## cubic Co2GaGe (No. 225)
WC results
N(E) within ~0.2 eV of EF: 0.404 states/eV per atom
average vF: 4.655 10⁵ m/s
spin polarisation near the Fermi level: 31.23 %
maximum spin magnetic moment on a single atom: 0.604 Bohr magnetons
magnetocrystalline anisotropy energy E_MCA (positive favors an easy axis): 0.000 meV atom⁻¹
MAE density (easy axis if positive): 0.000 MJ/m³